Calculated properties

formula, symmetry, theory, result
TlCuIF2, P21/m, r²SCAN, shortest Cu–F distance 1.84 angstrom; shortest Cu–I distance 2.72 angstrom; shortest Tl–F distance 2.80 angstrom
TaV5Mo4, P4/mmm, r²SCAN, mean net atomic charge of Ta from Bader analysis -0.19 e; mean net atomic charge of V from Bader analysis 0.57 e; mean net atomic charge of Mo from Bader analysis -0.66 e